Calculated properties

Q: What does DFT-PBEsol give for Ca3As2P in P-62m?
A: The formation enthalpy is -1.1 eV/atom.

Q: What does WC give for Rb2Ni3S4(110) surface in Fmmm (5.0 Å film)?
A: The ionization energy is 2.6 eV.

Q: What does SevenNet-l3i5+D3(BJ) (machine-learned potential) give for a neutral missing aluminum atom (site 3 of 4) in In4Al4PAs7 in R3m (48-atom cell, from the pure elements)?
A: The ΔEf is 2.0 eV.

Q: What does DFT (r2SCAN) give for CrNi5Zn4(110) surface in P4/mmm (7.3 Å film)?
A: The γ_surf is 2.0 J/m^2.

Task: estimate the DFT-PBEsol result for TiSi3C4 in Cm (remark: doubtful).
Answer: electron effective mass m* 0.49 m0

Task: estimate the hybrid DFT (HSE06) result for BaSr2Au3O6 in C2/m.
Answer: volume per atom 21 Å^3/atom

Task: estimate the hybrid DFT (HSE06) result for SrMg5P4 in P-3m1.
Answer: computed band gap Eg 1.9 eV

Q: What does r2SCAN+D3(BJ) give for a sheet of W2Mo3S5Se5 in Cm (1 layer)?
A: The formation enthalpy is -0.8 eV/atom.

Task: estimate the MACE-MPA-0 (machine-learned potential) result for a neutral missing magnesium atom in MgCdHg2Se4 in P3m1 (32-atom cell, from the pure elements).
Answer: ΔEf 3.5 eV

Task: estimate the WC result for MgNi5 in Cmmm.
Answer: near-Fermi-level density of states (DOS, window half-width ≈ 0.2 eV) 1.297 states/eV per atom, near-EF spin polarization -65.30 % and largest atomic spin magnetic moment 0.441 μ_B

Task: estimate the PBEsol+DMFT result for Mn2Au3 in Fmmm.
Answer: largest paramagnetic-state d-shell local moment at long times 3.814 μ_B and largest unscreened (instantaneous) d-shell local moment 3.910 μ_B

Q: What does hybrid DFT (HSE06) give for Nb6WRh(100) surface in I4/mmm (9.1 Å film)?
A: The work function φ is 4.4 eV.

Task: estimate the DFT-PBEsol result for the (10-10) surface of CoO in P63mc (11.7 Å film) (remark: not the ground state; doubtful).
Answer: average nearest-neighbour interatomic distance 1.864 Å, height difference between the highest and lowest nuclei in the film 11.03 Å and shortest interatomic distance 1.834 Å

Q: What does DFT (r2SCAN) give for NiAu5Cu6 in Cmmm?
A: The near-Fermi-level density of states (DOS, window half-width ≈ 0.4 eV) is 0.310 states/eV per atom.

Task: estimate the SevenNet-0 (machine-learned potential) result for Fe substituting for Sn in ZnSnSb2 in I-42d (1 in 8).
Answer: ΔE_sub 1.6 eV

Q: What does r2SCAN+rVV10 give for a neutral missing strontium atom in Sr2CrTaO6 in I4/m (30-atom cell) (remark: not the ground state)?
A: The net μ_spin per cell is 7 μ_B.

Q: What does r2SCAN+SOC give for a germanium substitutional on silicon (site 4 of 6) in Si11C in P-4m2 (1 in 44)?
A: The near-Fermi-level density of states (DOS, window half-width ≈ 0.4 eV) is 0.045 states/eV per atom.

Task: estimate the DFT (r2SCAN) result for Ba2Ta2O7 in C2/m.
Answer: volume per atom 20 Å^3/atom

Q: What does OFR2 give for the neutral nitrogen interstitial in Pt8Au in I4/mmm (27-atom cell)?
A: The near-Fermi-level density of states (DOS, window half-width ≈ 0.4 eV) is 1.268 states/eV per atom.

Q: What does HLE16 give for nickel tantalate(100) surface in P4_2/mnm (7.1 Å film)?
A: The largest atomic spin magnetic moment is 1.521 μ_B.

Task: estimate the BEEF-vdW result for Mn2FeGa(110) surface in F-43m (6.0 Å film) (remark: doubtful).
Answer: near-Fermi-level density of states (DOS, window half-width ≈ 0.2 eV) 1.265 states/eV per atom, near-EF spin polarization 8.25 % and largest atomic spin magnetic moment 3.136 μ_B

Task: estimate the hybrid DFT (HSE06) result for Mg2Sc3Pd3 in P6_3/mcm.
Answer: near-Fermi-level density of states (DOS, window half-width ≈ 0.4 eV) 0.615 states/eV per atom

Q: What does DFT-PBEsol give for La6As2S in C2/m?
A: The volume per atom is 29 Å^3/atom.

Q: What does WC give for Mn2Fe2PdNi5 in Pmmm?
A: The magnetic moment is 1.4 μB/atom.

Q: What does r2SCAN+D3(BJ) give for a two-dimensional structure of Ga2SeS in R3m (3 layers)?
A: The average nearest-neighbour interatomic distance is 2.393 Å, the thickness d from the bottommost to the topmost atom is 20.48 Å and the average interlayer distance d is 7.906 Å.

Task: estimate the PBEsol+DMFT result for V4Cr5 in I4/mmm.
Answer: largest paramagnetic-state d-shell local moment at long times 0.160 μ_B, largest unscreened (instantaneous) d-shell local moment 1.981 μ_B and m*/m_band 1.234

Q: What does DFT-PBEsol give for the (100) surface of SrRh2SiAs in I4mm (4.1 Å film)?
A: The γ_surf is 1.4 J/m^2.

Task: estimate the BLYP result for a tin substitutional on gallium in a sheet of GaSF (1 in 12).
Answer: computed largest Eg near the Fermi energy 1.963 eV and computed electronic gap between occupied and empty levels 0.383 eV

Q: What does r2SCAN+rVV10 give for In2AuCoSb2(11-20) surface in R-3m (8.9 Å film)?
A: The work function φ is 4.6 eV.

Task: estimate the MACE-MPA-0 (machine-learned potential) result for Pd7AuIn4 in Cm (far pair).
Answer: pair binding energy (negative = bound) 0.130 eV

Task: estimate the SCAN+rVV10 result for Al4PAs3 in P3m1 (remark: doubtful: it includes the strain energy of another functional's geometry).
Answer: formation enthalpy -0.6 eV/atom

Q: What does DFT (LDA) give for a neutral P vacancy (site 3 of 3) in Ca2Cu6P5 in I4/mmm (26-atom cell, from the pure elements) (remark: doubtful: it includes the strain energy of another functional's geometry)?
A: The ΔEf is 2.1 eV.